DFT results

[AM05] Au-Zn-Pb compound AuZn2Pb [P4/mmm]: average DOS within approximately ±0.2 eV of the Fermi level = 0.370 states/eV per atom, mean Fermi speed = 10.17 10⁵ m/s
[BLYP+D3(BJ)] CSe2 [Pnma]: calculated direct band gap = 2.038 eV
[HSE] LuCuO2 (lutetium copper oxide) [R-3m], uniaxial strain ε = -2.4% along [1-100]: avg. transverse strain εT = 0.565 %
[r²SCAN] Pd2Sn3 [P63/mmc]: atomic volume = 21.5 Å3/atom